Simulation summary

## epsilon-Hf3N2, +2% [0001] uniaxial strain, lateral dimensions fixed
MACE-MPA-0 (machine-learned potential) results
energy difference ΔE with respect to the unstrained lattice: 5.892 meV per atom
uniaxial stress (+ tensile, − compressive): 6.613 GPa

## NbTiGa6 (C2/m, no. 12)
PET-MAD-S 1.6 (machine-learned potential) results
minimum optical phonon frequency ω_min at the Γ point (imaginary modes negative): 77.17 cm^-1